First-principles data

| formula | space group | functional | m(Ni) [Bohr magnetons] |
|---|---|---|---|
| tetragonal NiGePoO | P4/nmm | r2SCAN+rVV10 | 0.22 |